First-principles data

CH3C(O)CHC(CH2)O adsorbed on Rh(111) precovered with 23.5 B per nm², 1.57 nm² cell; rev-vdW-DF2 (remark: the surface itself rearranges; the layer has a lower arrangement that the search missed; the search may have missed a lower arrangement of the layer); shortest C–B bond length between adsorbate and surface 1.62 Å; shortest O–B bond length between adsorbate and surface 1.35 Å; length of the longest C-C bond within the adsorbed species 1.53 Å; largest C-O bond length inside the adsorbate 1.47 Å